compound  symmetry  system  method  remark  result  lab value
AlInSe3  R3m  -  LDA  -  computed minimum direct energy gap 1.078 eV  -
HfSnS3Se  Cm  -2.4% uniaxial strain along [010], other dimensions held  HSE06+D3(BJ)  doubtful  computed minimum direct energy gap 1.164 eV  -
Al4SnGeTe2  I-4  -  LMBJ  -  computed minimum direct energy gap 1.472 eV  -
In2Al2As3Sb  Fmm2  -  HSE  -  computed minimum direct energy gap 1.167 eV  -
Ca3La3As2PS3  Cm  on the lattice of Ca3Y3As2PS3  ωB97X  -  computed minimum direct energy gap 5.662 eV  -
LiBa2Fe2N3  C2/c  -  r²SCAN  -  computed minimum direct energy gap 0.802 eV  -
thallium bismuth sulfide  R3m  -  DD-RSH-CAM  -  computed minimum direct energy gap 0.771 eV  TlBiS2 (R-3m): band gap = 0.4 eV
CaZrN2  R-3m  -  HSE  -  computed minimum direct energy gap 2.131 eV; isotropic shear modulus μ (Hill approximation) 135.2 GPa; Young's modulus (Voigt–Reuss–Hill average) 323.6 GPa; C11 389.5 GPa; C12 91.87 GPa; C13 70.25 GPa  -
HfSn2S6  C2/m  -  rev-vdW-DF2  -  computed minimum direct energy gap 0.822 eV  -
C6H5ClN2  P-1  -  LDA  -  computed minimum direct energy gap 2.251 eV  -
C4Cl3CoO4Ge  R3  -  HSE06+D3(BJ)  -  computed minimum direct energy gap 4.671 eV; isotropic shear modulus μ (Hill approximation) 3.49 GPa; Young's modulus (Voigt–Reuss–Hill average) 9.15 GPa; C11 13.92 GPa; C12 7.44 GPa; C13 2.36 GPa  -
Li2BaNb2O7  I4/mmm  -  GW (G0W0@r²SCAN)  -  computed minimum direct energy gap 3.358 eV  -
Mg2LuTaO6  R3  -  r²SCAN  -  computed minimum direct energy gap 4.955 eV  -
NaHCl2  Pnnm  +3% uniaxial strain along [010]  GW (G0W0@PBEsol)  -  computed minimum direct energy gap 8.240 eV  -
CaMgC2N4  R-3m  -  GW (G0W0@r²SCAN)  -  computed minimum direct energy gap 5.942 eV  -
KAsHf2O6  Amm2  at 9 GPa  AM05  -  computed minimum direct energy gap 3.900 eV  -